Simulation summary

BaCu₂AcO₅ (P4/mmm) (temperature: 300) was studied in PET-MAD, anharmonic (SCPH), on a structure that the potential relaxed and DFT didn't, where its static frequency of the softest supercell mode at 300 K from SCPH with an MLIP equals 16 cm⁻¹, its static frequency of the softest cell-doubling mode at 300 K (SCPH, machine-learned potential) equals 16 cm⁻¹, its anharmonicity metric σA (MLFF-based SCPH, T = 300 K) equals 0.26, its vibrational free energy at 300 K from SCPH with a machine-learned potential equals 9.0 meV/atom and its onset temperature of phonon stability (SCPH, ML potential) equals 0.0 K.